Hf8C4N3 [C2/m], neutral N-on-C antisite (site 2 of 3), 30-atom cell; HSE06 hybrid DFT; density of states within about 0.4 eV of the Fermi level 0.177 states/eV per atom
tetragonal SbSc2Te [P4/mmm, tetragonal], phosphorus on the tellurium site, on 1 of 8 sublattice sites; vdW-DF3-opt2; density of states within about 0.4 eV of the Fermi level 0.472 states/eV per atom